We ran DD-r2SCANH on Na3AuSe2 [R-3c, #167] (keeping the Na3AuS2 lattice) and found that its theoretical band gap is 3.92 eV.
We ran B3LYP+SOC on Hf2SnS3Se3 [P3m1, #156] (-1.5% (0001) biaxial strain) and found that its theoretical band gap is 0.90 eV.
Experimentally, MgSnO3 (phase not stated) has an optical gap of 3.38 eV (film, direct allowed, spray-deposited from 1:1 Mg:Sn solution, annealed at 500 C, Tauc plot). When LiNbO3-type magnesium metastannate is calculated with r2SCAN, the theoretical band gap is 3.17 eV.
We ran HSE06 on Ag2HgSnS3Se [Cm, #8] and found that its theoretical band gap is 0.86 eV.
When Zn4S3Te [I-42m, #121] is calculated with HSE06, the theoretical band gap is 2.70 eV.
When BVO4 [I41/amd, #141] is calculated with DD-RSH-CAM, the theoretical band gap is 2.82 eV.
We ran r2SCAN50 on Li6AgAuO2 [P-6m2, #187] and found that its theoretical band gap is 1.68 eV.
We ran PBEsol on HfMoNi6 [P-6m2, #187] and found that its theoretical band gap is 0.00 eV.
We ran HISS on LiC2HO2 [P-1, #2] ([100] axis strained uniaxially by +3%) and found that its theoretical band gap is 5.30 eV.
When PbAlBHfSe6 [R3, #146] is calculated with DD-r2SCANH, the theoretical band gap is 2.34 eV.
When Ti5Si [R32, #155] is calculated with HSE12s, the theoretical band gap is 0.00 eV.
When Cs2Rb2OIBr [I4mm, #107] is calculated with DSH, the theoretical band gap is 4.26 eV.
When YInSe2 [R-3m, #166] is calculated with M06-SX, the theoretical band gap is 1.17 eV.
When Mg2Ga2S2Se3 [P-3m1, #164] is calculated with DD-RSH-CAM, the theoretical band gap is 2.14 eV.
When Be2Br3Cl [P1, #1] is calculated with RS-DDH, the theoretical band gap is 8.37 eV.
We ran TASK on AuNO2F6 [P2/m, #10] (at 1.5 GPa) and found that its theoretical band gap is 2.52 eV.
We ran mTASK on SrCoO6Br [P312] (on the lattice of SrCoO6I) and found that its theoretical band gap is 2.06 eV.
When Br (bromine) [I4/m, #87] is calculated with HSE06+D3 (remark: doubtful: two programs disagree under rVV10), the theoretical band gap is 2.90 eV.
We ran HISS+SOC on SrCa3O4 [Pm-3m, #221] and found that its theoretical band gap is 5.83 eV.
We ran HSE06 on Pt4AgTiCu4 [Pmmm, #47] ((100) plane strained biaxially by -4.5%, remaining dimensions unchanged) and found that its theoretical band gap is 0.00 eV.
When GaP3 [R-3m, #166] is calculated with HSE06, the theoretical band gap is 0.00 eV.
When As2SnSe5 [P1, #1] (keeping the Sb2SnSe5 lattice) is calculated with HSE06+D3(BJ), the theoretical band gap is 1.68 eV.
We ran PBEsol on Hf2ZnN [R-3m, #166] (+1.2% (0001) biaxial strain) and found that its theoretical band gap is 0.00 eV.
We ran BEEF-vdW on Na2TlPO4 [I-42m, #121] and found that its theoretical band gap is 3.60 eV.